With r2SCAN+rVV10, we obtain for the band of the rock of CH3 bonded to Si (the highest in wavenumber of 3 such; 3 modes per cell) at the reacting site after the step O-H* + SiMe3(OEt) → O-SiMe3* + EtOH on amorphous SiO2 with a surface OH density of 4.1 nm⁻² (supercell cross-section 1.5 nm²) (remark: such values missed their lab check in r2SCAN+rVV10; one small patch, and a learned potential made the glass; the product may have lower forms) a position of the band's lowest-lying mode in the harmonic approximation of 861 1/cm and a harmonic wavenumber of the highest mode in the band of 870 1/cm.

Calculations on the band of the Si-H stretch of SiH2 bonded to C and Ge (2 modes per cell) at the reacting site after the step SiH3CH3(g) → SiH2CH3* + H* (at the two atoms of one dimer (bare Si and bare Ge)) on silicon (001) (clean, 2x1 reconstruction) (supercell cross-section 2.4 nm²) with r2SCAN+rVV10 (remark: the product may have lower forms) yield a position of the band's lowest-lying mode in the harmonic approximation of 2178 1/cm, a harmonic wavenumber of the highest mode in the band of 2206 1/cm, a harmonic frequency (E ⊥ surface) of 2206 1/cm and an infrared absorption wavenumber (harmonic approx., in-plane field) of 2184 1/cm.